* In2SbGaAlAs5 (Cm): DFT (LDA) (remark: doubtful: the cell and its end members may not have kept one structure) formation energy referenced to the Cm phases of In3GaAlAs5 and Sb3GaAlAs5 70.86 meV/atom